[r²SCAN+rVV10] a free-standing (001) film of 12 cation layers cut from polar orthorhombic (Pca21) HfO2, polar axis c, with 1 × (F⁻ added on the positive face and O replaced by F on the negative face) per 26 Å² cell (remark: not checked against measurements): ⟨q_Bader⟩ of cations in cation layer 1 (numbered from the surface that P points to) = 2.63 e, ⟨q_Bader⟩ of cations in cation layer 2 (numbered from the surface that P points to) = 2.66 e, ⟨q_Bader⟩ of cations in cation layer 3 (numbered from the surface that P points to) = 2.66 e, ⟨q_Bader⟩ of cations in cation layer 4 (numbered from the surface that P points to) = 2.66 e, ⟨q_Bader⟩ of cations in cation layer 5 (numbered from the surface that P points to) = 2.66 e, ⟨q_Bader⟩ of cations in cation layer 6 (numbered from the surface that P points to) = 2.66 e
[r²SCAN+rVV10] a free-standing (110) film of 8 cation layers cut from polar orthorhombic (Pca21) Hf0.5Zr0.5O2, polar axis c, Hf and Zr in alternate planes, with 1 × (O replaced by NH) on each face per 37 Å² cell (remark: not checked against measurements): average Bader charge per cation in cation layer 1 from each surface, both sides averaged = 2.56 e, average Bader charge per cation in cation layer 2 from each surface, both sides averaged = 2.64 e, average Bader charge per cation in cation layer 3 from each surface, both sides averaged = 2.67 e, average Bader charge per cation in cation layer 4 from each surface, both sides averaged = 2.67 e
[r²SCAN+rVV10] isolated slab of 10 cation layers cleaved from bulk rutile TiO2 (P42/mnm) along the (101) plane, clean surface (remark: not checked against measurements): average Bader charge per cation in cation layer 1 from each surface, both sides averaged = 2.29 e, average Bader charge per cation in cation layer 2 from each surface, both sides averaged = 2.35 e, average Bader charge per cation in cation layer 3 from each surface, both sides averaged = 2.36 e, average Bader charge per cation in cation layer 4 from each surface, both sides averaged = 2.37 e, average Bader charge per cation in cation layer 5 from each surface, both sides averaged = 2.37 e
[r²SCAN+rVV10] free-standing (010) slab of monoclinic (P21/c) ZrO2 with 6 cation layers, 2 NH3(ads) per side per cell, cell area 27 Å² (remark: not checked against measurements): average Bader charge per cation in cation layer 1 from each surface, both sides averaged = 2.63 e, average Bader charge per cation in cation layer 2 from each surface, both sides averaged = 2.67 e, average Bader charge per cation in cation layer 3 from each surface, both sides averaged = 2.67 e
[r²SCAN+rVV10] free-standing (110) film of 7 cation layers cut from zinc blende (F-43m) AlN, indices based on a 4.4 × 4.4 × 4.4 Å unit cell, bare surfaces (remark: not checked against measurements): average Bader charge per cation in cation layer 1 from each surface, both sides averaged = 2.35 e, average Bader charge per cation in cation layer 2 from each surface, both sides averaged = 2.41 e, average Bader charge per cation in cation layer 3 from each surface, both sides averaged = 2.40 e, average Bader charge per cation in cation layer 4 from each surface, both sides averaged = 2.40 e